Ta2WCo9 (P4/mmm) was studied in r2SCAN meta-GGA, where its Ta magnetic moment equals -0.25 Bohr magnetons and its W magnetic moment equals -0.27 Bohr magnetons.

Within r2SCAN meta-GGA, Y5Ge2Bi (I4/mcm) is found to have a Ge magnetic moment of -0.04 Bohr magnetons and a Bi magnetic moment of -0.05 Bohr magnetons.

Within r2SCAN+rVV10, RbGaPaCl6 (P-31c) is found to have a Pa magnetic moment of 0.93 Bohr magnetons.

Within r2SCAN meta-GGA, Co4AlS8 (F-43m) is found to have a Co magnetic moment of 0.15 Bohr magnetons.

Within r2SCAN+rVV10, Gd6CoTe2 (P-62m) is found to have a Co magnetic moment of -1.27 Bohr magnetons and a Te magnetic moment of -0.05 Bohr magnetons.

Within r2SCAN meta-GGA, NbNi6Zn (P4/mmm) is found to have a Nb magnetic moment of -0.05 Bohr magnetons.

K2AcPuS4 (P2/m) was studied in r2SCAN+rVV10, where its Pu magnetic moment equals 4.76 Bohr magnetons.

Y2Ni2Al3 (C2/m) was studied in r2SCAN meta-GGA, where its Y magnetic moment equals 0.07 Bohr magnetons and its Ni magnetic moment equals 0.09 Bohr magnetons.

Within r2SCAN+U+rVV10, MgNiBr4 (R-3m) is found to have a Ni magnetic moment of 1.63 Bohr magnetons.

Within r2SCAN meta-GGA, Hf6MnSi2 (P-62m) is found to have a Mn magnetic moment of 2.47 Bohr magnetons.

Within r2SCAN+U, Rb2PuF6 (P-3m1) is found to have a Pu magnetic moment of 3.50 Bohr magnetons.

Ba3Mn2PuO9 (P-3m1) was studied in r2SCAN+U, where its Mn magnetic moment equals 3.46 Bohr magnetons and its Pu magnetic moment equals 2.41 Bohr magnetons.

Within r2SCAN meta-GGA, MnPtGe (P-6m2) is found to have a Mn magnetic moment of 4.05 Bohr magnetons, a Pt magnetic moment of 0.09 Bohr magnetons and a Ge magnetic moment of -0.09 Bohr magnetons.

TlPb2CeBr8 (P2/m) was studied in r2SCAN+U, where its Ce magnetic moment equals 1.01 Bohr magnetons.

Within r2SCAN+rVV10, K2CeBiS4 (P2/m) is found to have a Ce magnetic moment of 1.00 Bohr magnetons.

Within r2SCAN meta-GGA, Sr8In2Si (Immm) is found to have a Si magnetic moment of -0.06 Bohr magnetons.